r²SCAN+rVV10 gives Hf2TiN2 (C2/m) a work of adhesion Wad on MgO(001) (r2SCAN+rVV10) of 1.54 J/m^2.